Simulation summary

SnBeSb2, (110) thin film, slab thickness of about 11 Å, indexed in the ordered cell, Sb atoms nearest the surface replaced with As; r2SCAN meta-GGA; electron affinity 4.66 eV
rhombohedral SnMnTl2Cl6 (R-3, No. 148), (11-20) surface, 11.1 Å slab; r2SCAN meta-GGA (remark: not the ground state); electron affinity 3.24 eV